According to r²SCAN, NbW2C3 [P-6m2] has a r2SCAN logarithmically averaged phonon energy ħω_log of 26.5 meV, a r2SCAN London penetration depth λL in the clean limit of 64 nm, an intrinsic coherence length ξ0 from r²SCAN of 160 nm, a r2SCAN superconducting gap anisotropy on the Fermi surface of 82 % and a r2SCAN-calculated λ × mean-squared phonon energy of 741 meV².

At the r²SCAN level, A15 Nb3Os shows a r2SCAN logarithmically averaged phonon energy ħω_log of 20.2 meV, a r2SCAN London penetration depth λL in the clean limit of 50 nm, an intrinsic coherence length ξ0 from r²SCAN of 241 nm, a r2SCAN superconducting gap anisotropy on the Fermi surface of 31 % and a λ⟨ω²⟩ of 249 meV².

According to r²SCAN, ScW2N4 [Pnnm] has a r2SCAN logarithmically averaged phonon energy ħω_log of 33.0 meV, a r2SCAN London penetration depth λL in the clean limit of 86 nm, an intrinsic coherence length ξ0 from r²SCAN of 26 nm, a r2SCAN superconducting gap anisotropy on the Fermi surface of 54 % and a r2SCAN-calculated λ × mean-squared phonon energy of 1501 meV².

At the r²SCAN level, ScMgB4 [Pmma] shows a r2SCAN logarithmically averaged phonon energy ħω_log of 58.3 meV and a r2SCAN-calculated λ × mean-squared phonon energy of 1138 meV².

At the r²SCAN level, InSnBi [R3m] shows a r2SCAN logarithmically averaged phonon energy ħω_log of 4.6 meV, a r2SCAN London penetration depth λL in the clean limit of 40 nm, an intrinsic coherence length ξ0 from r²SCAN of 64 nm, a r2SCAN superconducting gap anisotropy on the Fermi surface of 48 % and a r2SCAN-calculated λ × mean-squared phonon energy of 73 meV².

At the r²SCAN level, Zr3Ti2Ir3 [P6_3/mcm] shows a r2SCAN logarithmically averaged phonon energy ħω_log of 13.6 meV, a r2SCAN London penetration depth λL in the clean limit of 98 nm, an intrinsic coherence length ξ0 from r²SCAN of 64 nm, a r2SCAN superconducting gap anisotropy on the Fermi surface of 44 % and a r2SCAN-calculated λ × mean-squared phonon energy of 183 meV².

According to r²SCAN, Zr3NiRuRhIn3 [P-6] has a r2SCAN logarithmically averaged phonon energy ħω_log of 9.5 meV, a r2SCAN London penetration depth λL in the clean limit of 114 nm, an intrinsic coherence length ξ0 from r²SCAN of 33 nm, a r2SCAN superconducting gap anisotropy on the Fermi surface of 44 % and a r2SCAN-calculated λ × mean-squared phonon energy of 160 meV².

According to r²SCAN, Ti2Pt15Sn3 [R-3m] has a r2SCAN logarithmically averaged phonon energy ħω_log of 8.4 meV and a λ⟨ω²⟩ of 26 meV².

At the r²SCAN level, rock-salt ZrN [Fm-3m] shows a r2SCAN logarithmically averaged phonon energy ħω_log of 29.4 meV, a r2SCAN London penetration depth λL in the clean limit of 30 nm, an intrinsic coherence length ξ0 from r²SCAN of 56 nm, a r2SCAN superconducting gap anisotropy on the Fermi surface of 46 %, a r2SCAN-calculated λ × mean-squared phonon energy of 1221 meV² and a Jd (clean limit) of 200 MA/cm².

According to r²SCAN, ScW2C3 [P6_3/mmc] has a r2SCAN logarithmically averaged phonon energy ħω_log of 25.6 meV, a r2SCAN London penetration depth λL in the clean limit of 76 nm, an intrinsic coherence length ξ0 from r²SCAN of 25 nm, a r2SCAN superconducting gap anisotropy on the Fermi surface of 20 % and a r2SCAN-calculated λ × mean-squared phonon energy of 1245 meV².

At the r²SCAN level, TmTa3B8 [P6/mmm] shows a r2SCAN logarithmically averaged phonon energy ħω_log of 32.6 meV, a r2SCAN London penetration depth λL in the clean limit of 41 nm, an intrinsic coherence length ξ0 from r²SCAN of 838 nm and a r2SCAN-calculated λ × mean-squared phonon energy of 1097 meV².

According to r²SCAN, Sc4O3N [R-3m] has a r2SCAN logarithmically averaged phonon energy ħω_log of 27.8 meV, a r2SCAN London penetration depth λL in the clean limit of 46 nm, an intrinsic coherence length ξ0 from r²SCAN of 63 nm, a r2SCAN superconducting gap anisotropy on the Fermi surface of 69 %, a r2SCAN-calculated λ × mean-squared phonon energy of 813 meV² and a Jd (clean limit) of 74 MA/cm².

At the r²SCAN level, RbNb6S8 [P-6] shows a r2SCAN logarithmically averaged phonon energy ħω_log of 14.6 meV, a r2SCAN London penetration depth λL in the clean limit of 108 nm, an intrinsic coherence length ξ0 from r²SCAN of 722 nm and a r2SCAN-calculated λ × mean-squared phonon energy of 143 meV².

At the r²SCAN level, MgZr3P4 [Pm-3m] shows a r2SCAN logarithmically averaged phonon energy ħω_log of 18.5 meV, a r2SCAN London penetration depth λL in the clean limit of 49 nm, an intrinsic coherence length ξ0 from r²SCAN of 515 nm, a r2SCAN superconducting gap anisotropy on the Fermi surface of 100 % and a r2SCAN-calculated λ × mean-squared phonon energy of 246 meV².

At the r²SCAN level, Ir9Si5 [P-3m1] shows a r2SCAN logarithmically averaged phonon energy ħω_log of 14.3 meV, a r2SCAN London penetration depth λL in the clean limit of 38 nm, an intrinsic coherence length ξ0 from r²SCAN of 374 nm, a r2SCAN superconducting gap anisotropy on the Fermi surface of 66 % and a r2SCAN-calculated λ × mean-squared phonon energy of 224 meV².

At the r²SCAN level, Hf2Zr3Ir3 [P6_3/mcm] shows a r2SCAN logarithmically averaged phonon energy ħω_log of 7.6 meV, a r2SCAN London penetration depth λL in the clean limit of 103 nm, an intrinsic coherence length ξ0 from r²SCAN of 54 nm, a r2SCAN superconducting gap anisotropy on the Fermi surface of 53 % and a r2SCAN-calculated λ × mean-squared phonon energy of 104 meV².

At the r²SCAN level, fluorite-type PtGa2 [Fm-3m] shows a r2SCAN logarithmically averaged phonon energy ħω_log of 8.9 meV, a r2SCAN London penetration depth λL in the clean limit of 30 nm, an intrinsic coherence length ξ0 from r²SCAN of 415 nm, a r2SCAN superconducting gap anisotropy on the Fermi surface of 20 %, a r2SCAN-calculated λ × mean-squared phonon energy of 118 meV² and a Jd (clean limit) of 27 MA/cm².

According to r²SCAN, Zr2Nb3In [P4/mmm] has a r2SCAN logarithmically averaged phonon energy ħω_log of 11.7 meV, a r2SCAN London penetration depth λL in the clean limit of 57 nm, an intrinsic coherence length ξ0 from r²SCAN of 22 nm, a r2SCAN superconducting gap anisotropy on the Fermi surface of 33 % and a r2SCAN-calculated λ × mean-squared phonon energy of 254 meV².

According to r²SCAN, LaZn2Si2 [I4/mmm] has a r2SCAN logarithmically averaged phonon energy ħω_log of 15.1 meV, a λL (clean limit) of 46 nm, an intrinsic coherence length ξ0 from r²SCAN of 631 nm, a r2SCAN superconducting gap anisotropy on the Fermi surface of 64 % and a r2SCAN-calculated λ × mean-squared phonon energy of 223 meV².

At the r²SCAN level, Ra6IrPt2 [C2/m] shows a r2SCAN logarithmically averaged phonon energy ħω_log of 4.9 meV and a λ⟨ω²⟩ of 6 meV².

According to r²SCAN, Ti2Pt9Sn [P-3m1] has a r2SCAN logarithmically averaged phonon energy ħω_log of 10.8 meV and a λ⟨ω²⟩ of 32 meV².

At the r²SCAN level, LuW2C3 [P6_3/mmc] shows a r2SCAN logarithmically averaged phonon energy ħω_log of 31.9 meV, a r2SCAN London penetration depth λL in the clean limit of 58 nm, an intrinsic coherence length ξ0 from r²SCAN of 69 nm, a r2SCAN superconducting gap anisotropy on the Fermi surface of 42 % and a r2SCAN-calculated λ × mean-squared phonon energy of 1454 meV².

At the r²SCAN level, Nb2Ge [Cmce] shows a r2SCAN logarithmically averaged phonon energy ħω_log of 12.6 meV, a r2SCAN London penetration depth λL in the clean limit of 66 nm, an intrinsic coherence length ξ0 from r²SCAN of 59 nm, a r2SCAN superconducting gap anisotropy on the Fermi surface of 89 % and a r2SCAN-calculated λ × mean-squared phonon energy of 221 meV².

At the r²SCAN level, Nd3Th [R-3m] shows a r2SCAN logarithmically averaged phonon energy ħω_log of 7.4 meV, a r2SCAN London penetration depth λL in the clean limit of 75 nm, an intrinsic coherence length ξ0 from r²SCAN of 36 nm, a r2SCAN superconducting gap anisotropy on the Fermi surface of 17 % and a r2SCAN-calculated λ × mean-squared phonon energy of 74 meV².